HfZrV2Si4 (Pmm2) / r2SCAN meta-GGA / d_max from Si to its first coordination shell 3.024 Å
ZrTiSi2 (Pmn21), -2.4% biaxial strain in the (001) plane / DFT (PBE) / d_max from Si to its first coordination shell 2.922 Å / strain perpendicular to the (001) plane 1.297 %
SiGe7 (Pmm2), -0.5% biaxial strain in the (001) plane / DFT (PBE) / d_max from Si to its first coordination shell 2.450 Å / strain perpendicular to the (001) plane 0.187 %
YRe2SiC (Cmcm), -2% biaxial strain in the (001) plane / DFT (PBE) / d_max from Si to its first coordination shell 2.486 Å / strain perpendicular to the (001) plane 1.955 %
Pt2PdNiSi4 (Pm), -1.2% biaxial strain in the (100) plane / DFT (PBE) / d_max from Si to its first coordination shell 2.874 Å / strain perpendicular to the (100) plane 1.175 %
Ge4Si3C (Cm), -3.6% biaxial strain in the (001) plane / r2SCAN meta-GGA / d_max from Si to its first coordination shell 2.387 Å / strain perpendicular to the (001) plane 2.398 %
SnSi3C4 (Amm2), +3% uniaxial strain along [001] / DFT (PBE) / d_max from Si to its first coordination shell 2.016 Å / average transverse strain -0.736 %
Si2GeSn (Pm), +4.5% biaxial strain in the (010) plane / DFT (PBE) / d_max from Si to its first coordination shell 2.764 Å / strain perpendicular to the (010) plane -2.054 %
Mo2SiGe3 (Pm), +2% biaxial strain in the (001) plane / r2SCAN meta-GGA / d_max from Si to its first coordination shell 3.067 Å / strain perpendicular to the (001) plane -0.929 %
GeSi3O8 (C2/m), -1.5% biaxial strain in the (100) plane / DFT (PBE) / d_max from Si to its first coordination shell 1.873 Å / strain perpendicular to the (100) plane 1.444 %
MgZnSi2N4 (P21), -3% uniaxial strain along [001] / DFT (PBE) / d_max from Si to its first coordination shell 1.772 Å / average transverse strain 0.826 %
Ge4Si (C2/m), +1.6% biaxial strain in the (100) plane / DFT (PBE) / d_max from Si to its first coordination shell 2.472 Å / strain perpendicular to the (100) plane -0.689 %
ScVSi2 (Pmn21), +1% biaxial strain in the (001) plane / DFT (PBE) / d_max from Si to its first coordination shell 2.995 Å / strain perpendicular to the (001) plane -0.571 %
orthorhombic tridymite (silica) (C2221), +2% biaxial strain in the (100) plane / DFT (PBE) / d_max from Si to its first coordination shell 1.628 Å
Ti4Si3Ge (Pmmm), -2% biaxial strain in the (010) plane / DFT (PBEsol) / d_max from Si to its first coordination shell 2.881 Å / strain perpendicular to the (010) plane 2.862 %
Ge2Si3 (Cm), -1% biaxial strain in the (010) plane / DFT (PBEsol) / d_max from Si to its first coordination shell 2.398 Å / strain perpendicular to the (010) plane 0.542 %
MgSiAs2O8 (Amm2) / r2SCAN meta-GGA / d_max from Si to its first coordination shell 1.869 Å
Si2CO6 (C222) / DFT (PBEsol) / d_max from Si to its first coordination shell 1.615 Å
GeSi5C2 (Pmm2), -0.5% biaxial strain in the (001) plane / DFT (PBE) / d_max from Si to its first coordination shell 2.312 Å / strain perpendicular to the (001) plane 0.435 %
GeSi2 (Imm2), -0.8% biaxial strain in the (001) plane / DFT (PBEsol) / d_max from Si to its first coordination shell 2.392 Å / strain perpendicular to the (001) plane 0.621 %
titanium orthosilicate (Cmmm) / DFT (PBE) / d_max from Si to its first coordination shell 1.827 Å
HfTaTiVSi8 (Cm), -1% uniaxial strain along [010] / DFT (PBEsol) / d_max from Si to its first coordination shell 2.839 Å / average transverse strain 0.321 %
Ge3SiO8 (Immm) / DFT (PBE) / d_max from Si to its first coordination shell 1.882 Å
WCrSi4 (Cmmm), +0.8% biaxial strain in the (001) plane / DFT-LDA / d_max from Si to its first coordination shell 2.613 Å / strain perpendicular to the (001) plane -0.285 %